DFT results

When a C atom (bonded to O and W, and to 3 Mo of the surface) of intact adsorbed W(CO)6 on Mo(110) with half a monolayer of O adsorbed at three-fold hollows in a (2×1) pattern (0.89 nm⁻² coverage) is calculated with r2SCAN on r2SCAN+rVV10 geometries (remark: at best metastable, as a reacted form is lower), the net Bader charge of the carbon atom in the ground state is 0.05 e, the Bader charge of C with the core hole (hole charge included) is -0.56 e and the ΔN_Bader of the adsorbate (core-hole state minus ground state, overestimates charge transfer) is 1.11.
When a C atom (in a molecule with no bond to the surface; bonded to H and 2 C; one of 5 alike) of intact adsorbed SiPh(OMe)3 on am-SiO₂ with a surface OH concentration of 4.1 per nm² (0.69 nm⁻² coverage) is calculated with r2SCAN on r2SCAN+rVV10 geometries (remark: one small patch, and a learned potential made the glass; the surface is metastable, as it has a lower form), the net Bader charge of the carbon atom in the ground state is 0.18 e, the Bader charge of C with the core hole (hole charge included) is -1.21 e, the ΔN_Bader of the adsorbate (core-hole state minus ground state, overestimates charge transfer) is 0.06 and the range of initial-state C 1s core-level shifts among like atoms (max − min) is 0.24 eV.
We ran r2SCAN on r2SCAN+rVV10 geometries on a C atom (in C3H9Si; bonded to 3 H and Si; one of 3 alike) of reacted SiMe3(NHSiMe3) (split into C3H9Si (on O) and C3H10NSi (on Hf)) on bare monoclinic HfO2(-111) (coverage 0.76 per nm²) (remark: other products may be lower) and found that its net Bader charge of the carbon atom in the ground state is -0.79 e, its Bader charge of C with the core hole (hole charge included) is -1.42 e, its ΔN_Bader of the adsorbate (core-hole state minus ground state, overestimates charge transfer) is 0.13 and its range of initial-state C 1s core-level shifts among like atoms (max − min) is 0.22 eV.
When a C atom (bonded to H, C and N, and to O of the surface) of intact adsorbed pyrrole on Ir(111)-(2×2) with 0.25 ML of O in fcc sites (0.98 nm⁻² coverage) is calculated with r2SCAN on r2SCAN+rVV10 geometries (remark: a bond of the surface opens), the net Bader charge of the carbon atom in the ground state is 0.91 e, the Bader charge of C with the core hole (hole charge included) is -0.17 e and the ΔN_Bader of the adsorbate (core-hole state minus ground state, overestimates charge transfer) is 1.19.